First-principles data

PBE run on 2H-CdI2 (P-3m1), sheet, 4 layers thick finished: hole effective mass m_h* harmonically averaged over directions = 0.595 m_0
LDA run on (11-20)-oriented HfZrN2 surface (P-6m2), slab thickness = 9.4 Å finished: calculated energy band gap = 0.00 eV
PBEsol run on CdHgTe2 (R3m), Ga substituting for Hg, 1 in 7 (remark: doubtful: it includes the strain energy of another functional's geometry) finished: substitution energy E_sub = 0.04 eV
LAK run on ThCr2Si2-type BaRh2As2 (I4/mmm), P substituting for As, substituted fraction x = 1/10 finished: near-Fermi-level density of states (DOS, window half-width ≈ 0.4 eV) = 0.656 states/eV per atom
PBEsol run on In4SbAs3 (P-43m) finished: theoretical density = 5.608 g cm⁻³, average nearest-neighbor distance = 2.672 Å, a-axis lattice constant = 6.202 Å, mean bond length at the Sb site for 4-fold coordination = 2.773 Å, mean bond length at the As site for 4-fold coordination = 2.658 Å
LDA run on Pt2Ni3Cu (P2/m), (001) surface, 12.5 Å film finished: average nearest-neighbor distance = 2.494 Å, height difference between the highest and lowest nuclei in the film = 10.34 Å, separation of the closest pair of atoms = 2.478 Å
PBEsol run on rutile VO2 (P42/mnm), (100) surface, 4.6 Å film (remark: doubtful) finished: near-Fermi-level density of states (DOS, window half-width ≈ 0.2 eV) = 0.973 states/eV per atom
PBE run on MgInAlO4 (R3m), neutral In vacancy, 28-atom cell finished: average displacement of first-nearest-neighbor atoms away from the defect site = 0.224 Å, maximum displacement of a host atom from its unrelaxed position = 0.354 Å
PBEsol run on Ge6S3Se2Te (P3m1), neutral Te antisite on the S site (site 2 of 3), 36-site supercell, all Δμ = 0 relative to the elemental phases finished: E_form = 0.65 eV
r²SCAN run on YScInN3, (010) film, slab thickness of about 7 Å, indexed in the ordered cell, Y atoms nearest the surface replaced with Bi finished: E_vac − E_VBM = 3.80 eV
PBEsol run on (110)-oriented ScAlN2 surface (P4/mmm), slab thickness = 8.6 Å finished: electron affinity (EA) = 2.40 eV
PBE run on FeSi-type RuSi (P213) finished: a-axis lattice constant = 4.735 Å [experimental value: a = 4.703 Å (FeSi type)]
PBE0@PBE run on Si2N2O (Cmc21), Sb substituting for Si, 1 in 12 (remark: doubtful) finished: calculated largest gap near E_F = 2.332 eV
PBEsol run on InAl2P3 (I-4m2), Cd substituting for In, substituted fraction x = 1/5 finished: a-axis lattice constant = 3.942 Å, c lattice constant = 16.94 Å, average distance from the dopant site to its 4 nearest neighbors = 2.511 Å, relative change in volume per atom = -0.199 %
HSE06 run on SnS2, sheet finished: calculated largest gap near E_F = 2.450 eV, calculated HOMO-LUMO gap = 2.450 eV
PBEsol run on HfSi, (001) film, about 8 Å thick, with platinum in place of the outermost hafnium finished: near-Fermi-level density of states (DOS, window half-width ≈ 0.2 eV) = 0.714 states/eV per atom
PBE run on (001)-oriented monoclinic ZrO2 surface, slab thickness = 10.6 Å finished: electron affinity (EA) = 3.18 eV [experimental value: ZrO2 (phase not stated): electron affinity 2.5 eV]
LDA run on Ti5CN4 (C2/m), neutral missing Ti atom (next to 2 C and 4 N), 30-site supercell, all Δμ = 0 relative to the elemental phases (remark: doubtful: it includes the strain energy of another functional's geometry) finished: E_form = 5.37 eV
PBE run on (10-10)-oriented Mn3Ir surface (P63/mmc), slab thickness = 4.5 Å (remark: doubtful) finished: average nearest-neighbor distance = 2.388 Å, height difference between the highest and lowest nuclei in the film = 2.830 Å, separation of the closest pair of atoms = 2.338 Å
PBEsol run on CuGa2SiN4 (P-6m2), Al substituting for Si, substituted fraction x = 1/4 finished: a-axis lattice constant = 3.201 Å, c lattice constant = 9.400 Å, average distance from the dopant site to its 5 nearest neighbors = 1.985 Å, relative change in volume per atom = 1.321 %
RPBE run on Sc2TaNbO8 (P2) finished: electron band mass = 1.98 m_0
r²SCAN run on Cu2InScO4 (P-3m1), (11-20) surface, 4.9 Å film finished: average nearest-neighbor distance = 1.875 Å, height difference between the highest and lowest nuclei in the film = 3.256 Å, separation of the closest pair of atoms = 1.804 Å
LDA run on cubic K2PtBr6 (Fm-3m), (111) surface, 11.5 Å film finished: E_vac − E_VBM = 6.30 eV
optB88-vdW run on tetragonal VIr, at a (001) biaxial strain of +0.75% finished: near-Fermi-level density of states (DOS, window half-width ≈ 0.4 eV) = 1.075 states/eV per atom